{"formula": "magnesium cadmium zinc selenide (MgCd2Zn3Se6)", "sg": "P31m", "case": "+2.4% uniaxial strain along [1-100]", "xc": "PBEsol", "remark": "doubtful: it includes the strain energy of another functional's geometry", "strain energy [meV/atom]": -0.209}
{"formula": "β-SiC", "case": "+2% biaxial strain in the (111) plane", "xc": "CHGNet 0.3.0 (machine-learned potential)", "strain energy [meV/atom]": 8.492, "average in-plane normal stress (+ tensile, − compressive) [GPa]": 6.490}
{"formula": "indium gallium oxide (InGaO3)", "sg": "R-3", "case": "-2.4% uniaxial strain along [1-100], other dimensions held", "xc": "PBE", "strain energy [meV/atom]": 7.504}
{"formula": "ice VIII (H2O)", "sg": "I41/amd", "case": "-1% biaxial strain in the (001) plane", "xc": "revPBE+D3", "strain energy [meV/atom]": 0.278, "average in-plane normal stress (+ tensile, − compressive) [GPa]": -0.812}
{"formula": "Ta2Li16N8O", "sg": "R-3", "case": "-0.75% biaxial strain in the (0001) plane", "xc": "MACE-MPA-0 (machine-learned potential)", "strain energy [meV/atom]": 0.561, "average in-plane normal stress (+ tensile, − compressive) [GPa]": -1.238}
{"formula": "FeNbSb half-Heusler", "case": "+6.75% shear strain between [001] and [110]", "xc": "PBEsol", "strain energy [meV/atom]": 17.75, "shear stress [GPa]": 4.944}
{"formula": "hunchunite (PbAu2)", "case": "-1% biaxial strain in the (001) plane", "xc": "PET-OMat-S (machine-learned potential)", "strain energy [meV/atom]": 0.338, "average in-plane normal stress (+ tensile, − compressive) [GPa]": -0.242}
{"formula": "Zn2NCl", "sg": "P3m1", "case": "+2% biaxial strain in the (0001) plane, other dimensions held", "xc": "PBE+D3(BJ)", "strain energy [meV/atom]": 7.605, "average in-plane normal stress (+ tensile, − compressive) [GPa]": 3.608}
{"formula": "Janus SnSSe", "sg": "P3m1", "case": "-1% biaxial strain in the (0001) plane", "xc": "PET-OMAD-S+D3(BJ) (machine-learned potential)", "strain energy [meV/atom]": 1.699, "average in-plane normal stress (+ tensile, − compressive) [GPa]": -1.227}
{"formula": "cobalt nickel telluride (CoNiTe2)", "sg": "P-3m1", "case": "+1% uniaxial strain along [0001]", "xc": "SevenNet-l3i5 (machine-learned potential)", "strain energy [meV/atom]": 0.790, "uniaxial stress (tension positive) [GPa]": 1.404}
{"formula": "cesium rubidium oxide (CsRbO)", "sg": "F-43m", "case": "-1.5% biaxial strain in the (001) plane", "xc": "PBEsol", "strain energy [meV/atom]": 3.080, "average in-plane normal stress (+ tensile, − compressive) [GPa]": -1.142}
{"formula": "D019 Ti3Ga", "sg": "P63/mmc", "case": "+1.5% shear strain between [11-20] and [0001]", "xc": "PBEsol", "strain energy [meV/atom]": 0.664, "shear stress [GPa]": 0.903}
{"formula": "ordered In0.2Ga0.8N", "sg": "R3m", "case": "-3% biaxial strain in the (0001) plane", "xc": "GFN1-xTB (tight binding)", "strain energy [meV/atom]": 15.62, "average in-plane normal stress (+ tensile, − compressive) [GPa]": -6.414}
{"formula": "Fe2CoNi intermetallic", "sg": "Pmmm", "case": "+2% biaxial strain in the (001) plane, other dimensions held", "xc": "PET-OMat-S (machine-learned potential)", "strain energy [meV/atom]": 3.161, "average in-plane normal stress (+ tensile, − compressive) [GPa]": -0.770}
{"formula": "PdAuSn8", "sg": "C222", "case": "+3% biaxial strain in the (100) plane, other dimensions held", "xc": "PET-OMAD-S (machine-learned potential)", "strain energy [meV/atom]": 16.74, "average in-plane normal stress (+ tensile, − compressive) [GPa]": 3.344}
{"formula": "cesium lead tin bromide (Cs2PbSnBr6)", "sg": "P4/mmm", "case": "+2.4% uniaxial strain along [100]", "xc": "CHGNet 0.3.0 (machine-learned potential)", "strain energy [meV/atom]": 1.204, "uniaxial stress (tension positive) [GPa]": 0.367}